First-principles data

CsCdTlCl<sub>6</sub> [#149] by SCAN+rVV10 => electron band mass 1.12 m₀
CsRbAg<sub>6</sub>Se<sub>4</sub> [#8] by MS-B86bl => electron band mass 0.14 m₀